{"formula": "Ti4RhCo(101) surface", "sg": "P4/mmm", "case": "11.4 Å film", "xc": "r2SCAN meta-GGA", "net moment [μB per atom]": 0.15}
{"formula": "Co8N", "sg": "Fm-3m", "case": "(111) surface, 16.4 Å film", "xc": "r2SCAN meta-GGA", "net moment [μB per atom]": 1.51}
{"formula": "TbIr2Ge2", "sg": "P4/nmm", "xc": "DFT (PBEsol)", "net moment [μB per atom]": 1.20}
{"formula": "Ta2CrFe2Ru", "sg": "C2/m", "xc": "mBEEF", "remark": "doubtful", "net moment [μB per atom]": 0.37}
{"formula": "Ni4ZnO5", "case": "film with its surfaces parallel to the (001) planes, about 7 Å thick ({110} on the underlying cubic axes), with Fe for the outermost Ni", "xc": "r2SCAN meta-GGA", "net moment [μB per atom]": 1.20}
{"formula": "CoNiCu5", "sg": "C2/c", "xc": "HSE06 hybrid DFT", "net moment [μB per atom]": 0.41}
{"formula": "W2FeB2", "sg": "P4/mbm", "xc": "DFT (PBEsol)", "net moment [μB per atom]": 0.34}
{"formula": "Pu4Sb3P", "sg": "Pm-3m", "xc": "MGGAC", "net moment [μB per atom]": 2.49}